{"formula": "monoclinic C4H2Cl2N4O2", "sg": "C2/c", "case": "O-site F (F_O), site 8f at 0.02 0.16 0.08", "xc": "r2SCAN+rVV10 with HSE06 band edges", "number of unpaired electrons per defect of charge +1": 0.00, "number of unpaired electrons per defect of charge 0": 1, "number of unpaired electrons per defect of charge -1": 0.00}